SCAN gives orthorhombic ScYN<sub>2</sub> (space group No. 59) a calculated VBM–CBM gap of 0.46 eV. HSE06 hybrid DFT gives tetragonal ZnAgAl<sub>2</sub> (space group No. 123) a calculated VBM–CBM gap of 0.00 eV.